{"formula": "InAl₂SbAs₂", "sg": "#8", "xc": "GGA-PBEsol", "bulk elastic modulus [GPa]": 60}
{"formula": "CaCu4P2", "sg": "R-3m", "xc": "MACE-MPA-0 (machine-learned potential)", "bulk elastic modulus [GPa]": 98}
{"formula": "MgGeSb2O8", "sg": "C2/m", "xc": "MACE-MPA-0+D3(BJ) (machine-learned potential)", "bulk elastic modulus [GPa]": 75}
{"formula": "Ge₅Si₇", "sg": "#156", "xc": "PET-OMAD-S (machine-learned potential)", "bulk elastic modulus [GPa]": 78}
{"formula": "ordered Ta₀.₇₅Nb₀.₂₅", "sg": "#225", "xc": "rev-vdW-DF2", "bulk elastic modulus [GPa]": 191}
{"formula": "YRhF₆", "sg": "#148", "xc": "SevenNet-0 (machine-learned potential)", "bulk elastic modulus [GPa]": 23}
{"formula": "InGa₃Ge₄O₁₄", "sg": "#166", "xc": "GGA-PBEsol", "bulk elastic modulus [GPa]": 217}
{"formula": "CoNi₂Al₃", "sg": "#123", "xc": "PET-OMAD-S (machine-learned potential)", "bulk elastic modulus [GPa]": 164}
{"formula": "Na₂CaCl₄", "sg": "#65", "xc": "PET-OMat-S (machine-learned potential)", "bulk elastic modulus [GPa]": 15}
{"formula": "Ta₂Nb₂AsN₃", "sg": "#25", "xc": "GGA-PBEsol", "bulk elastic modulus [GPa]": 285}
{"formula": "BaPdZnGa", "sg": "#160", "xc": "PET-MAD-S 1.6 (machine-learned potential)", "bulk elastic modulus [GPa]": 54}
{"formula": "CsSrAs", "sg": "#129", "xc": "BEEF-vdW", "bulk elastic modulus [GPa]": 16}
{"formula": "Cu₂InAlTe₂Se₂", "sg": "#1", "xc": "PET-OMAD-S (machine-learned potential)", "bulk elastic modulus [GPa]": 57}
{"formula": "AgInSn", "sg": "#46", "xc": "PET-OMAD-S (machine-learned potential)", "bulk elastic modulus [GPa]": 64}
{"formula": "Sn₂Ge₂SSe₃", "sg": "#6", "xc": "rev-vdW-DF2", "bulk elastic modulus [GPa]": 29}
{"formula": "Ba₂AgO₂F", "sg": "#166", "xc": "GGA-PBEsol", "bulk elastic modulus [GPa]": 51}
{"formula": "Fe3Mo3Ge2", "sg": "R32", "xc": "PET-OMat-S (machine-learned potential)", "bulk elastic modulus [GPa]": 199}
{"formula": "Zr₂AuAl₂", "sg": "#127", "xc": "GGA-PBEsol", "bulk elastic modulus [GPa]": 127}
{"formula": "Pb₆STe₅", "sg": "#164", "xc": "DFT-LDA", "bulk elastic modulus [GPa]": 51}
{"formula": "MgY₂Al₇", "sg": "#115", "xc": "PET-OMat-S (machine-learned potential)", "bulk elastic modulus [GPa]": 63}
{"formula": "LaZn3Ga", "sg": "I4mm", "xc": "PET-OMat-S (machine-learned potential)", "bulk elastic modulus [GPa]": 67}
{"formula": "SrGaB₂S₃O₃", "sg": "#1", "xc": "GGA-PBEsol", "bulk elastic modulus [GPa]": 71}
{"formula": "CaPdAuP₂", "sg": "#119", "xc": "PET-OMat-S (machine-learned potential)", "bulk elastic modulus [GPa]": 96}
{"formula": "Ru₂CuPtO₈", "sg": "#71", "xc": "PET-OMat-S (machine-learned potential)", "bulk elastic modulus [GPa]": 202}